Computed values

According to r2SCAN meta-GGA, the (0001) surface of NiIr3 [P63/mmc] has a surface energy of 2.3 J/m2.